According to HSE06 configuration-coordinate curves, with band edges from PBE+U shifted to HSE06, Ba in 10 nm of Ga24In12N36 has an energy barrier for electron capture of 0.109 eV.

At the HSE06 configuration-coordinate curves level, strontium in Ga₁₈In₁₈N₃₆ of thickness 10 nm shows an energy barrier for electron capture of 0.0529 eV.

At the HSE06 configuration-coordinate curves, with band edges from PBE+U shifted to HSE06 level, Ca in 8 nm of Al1Ga18In17N36 shows an energy barrier for electron capture of 0.276 eV.